Task: estimate the AM05 result for Zr6Ag3Al2In (Cmmm) (remark: doubtful: it includes the strain energy of another functional's geometry).
Answer: E_form -0.27 eV per atom

Task: estimate the HSEsol result for rhombohedral MgCd4S3Te2 (R3m).
Answer: calculated electronic band gap 0.93 eV

Q: What does DFT (r2SCAN) give for trigonal Hg3SeTe2 (P3m1) (remark: without LO-TO splitting)?
A: The highest optical phonon frequency at Γ is 158 cm-1.

Q: What does AM05 give for tetragonal LiCd2GaTe4 (I-42m) (at 1.5 GPa)?
A: The atomic volume is 30.8 Å³/atom.

Q: What does DFT (r2SCAN) give for trigonal Al2NP (P3m1) (+1% biaxial strain in the (0001) plane)?
A: The atomic volume is 15.2 Å³/atom.

Q: What does HSEsol give for Sc2ZnC (P63/mmc)?
A: The density of states N(E) averaged over approximately E_F ± 0.2 eV is 0.625 states/eV per atom.

Q: What does N12 give for monoclinic Ba2Ag2S2Se (C2/m)?
A: The calculated minimum direct band gap is 1.280 eV.

Task: estimate the rVV10 result for monoclinic PbZnBr2I2 (C2/m).
Answer: direction-averaged hole mass m_h (harmonic mean) 0.623 m_0, VRH shear modulus G 7.97 GPa, Hill Young's modulus E_H 21.19 GPa and ν (Hill average) 0.328